First-principles data

At the r²SCAN+rVV10 on rescaled r²SCAN geometries level, C$_{\mathrm{i}}$ in Mo$_{3}$Si (No. 223) (p(CH$_{4}$) = p(H$_{2}$) = 1 bar, assuming no compound formation) (remark: not checked against measurements) shows a log10 of the equilibrium concentration of dissolved C in atoms per host atom at 100 °C of -54.3, a log10 of the equilibrium concentration of dissolved C in atoms per host atom at 400 °C of -27.5 and a log10 of the equilibrium concentration of dissolved C in atoms per host atom at 800 °C of -14.8. According to RPBE on rescaled r²SCAN geometries, interstitial C in Ta2N (P-31m) (C takes a site of N and pushes that atom out, under 1 bar each of CH4 and H2, if no compound forms) (remark: not checked against measurements; the lowest interstitial has a host atom off its site, which may take a high barrier to reach; in the undisturbed crystal it would dissolve less, bind to vacancies more strongly and perhaps move faster; beyond the dilute limit, so only a formal value) has a log10 of the equilibrium concentration of dissolved C in atoms per host atom at 400 °C of -1.0 and a log10 of the equilibrium concentration of dissolved C in atoms per host atom at 800 °C of 1.6. According to DFT (r2SCAN), C$_{\mathrm{i}}$ in TaN (No. 189) (C pushes one N aside and takes its lattice position, CH$_{4}$/H$_{2}$ atmosphere at 1 bar of each gas, barring compound formation) (remark: not checked against measurements; the lowest interstitial has a host atom off its site, which may take a high barrier to reach; in the undisturbed crystal it would dissolve less, bind to vacancies much more strongly and perhaps move faster) has a log10 of the equilibrium concentration of dissolved C in atoms per host atom at 100 °C of -34.2, a log10 of the equilibrium concentration of dissolved C in atoms per host atom at 400 °C of -16.4 and a log10 of the equilibrium concentration of dissolved C in atoms per host atom at 800 °C of -8.0. According to RPBE on rescaled r²SCAN geometries, C$_{\mathrm{i}}$ in Nb$_{2}$N (No. 162) (C pushes one N aside and takes its lattice position, CH$_{4}$/H$_{2}$ atmosphere at 1 bar of each gas, barring compound formation) (remark: not checked against measurements; the lowest interstitial has a host atom off its site, which may take a high barrier to reach; in the undisturbed crystal it would dissolve less, bind to vacancies more strongly and perhaps move faster; beyond the dilute limit, so only a formal value) has a log10 of the equilibrium concentration of dissolved C in atoms per host atom at 400 °C of 0.7 and a log10 of the equilibrium concentration of dissolved C in atoms per host atom at 800 °C of 2.7.